DFT results

Q: What does HSE06 on r²SCAN+rVV10 geometries give for a free-standing (001) slab of polar orthorhombic (Pca21) ZrO2 with 6 cation layers (polar axis c, with 2 H2O taken up on each face per 27 Å² cell, faces named by its polarization as cut) (remark: not checked against measurements)?
A: The energy of the crystal that it was cut from relative to the bulk monoclinic (P21/c) phase is 62.7 meV per cation.

Task: estimate the r²SCAN on r²SCAN+rVV10 geometries result for a free-standing (001) slab of polar orthorhombic (Pca21) HfO2 with 6 cation layers (polar axis c, 1×2 cell, with 3 × (F⁻ added on the positive face and O replaced by F on the negative face) per 52 Å² cell) (remark: not checked against measurements).
Answer: energy of the crystal that it was cut from relative to the bulk monoclinic (P21/c) phase 61.7 meV per cation

Task: estimate the one-shot HSE06 on r²SCAN+rVV10 orbitals and geometries result for a free-standing (100) slab of polar orthorhombic (Pca21) Hf0.5Zr0.5O2 with 2 cation layers (polar axis c, Hf and Zr in alternate planes, in-plane lattice relaxed, with areas as cut, bare, faces named by its polarization as cut) (remark: not checked against measurements).
Answer: energy of the crystal that it was cut from relative to the bulk monoclinic (P21/c) phase 66.1 meV per cation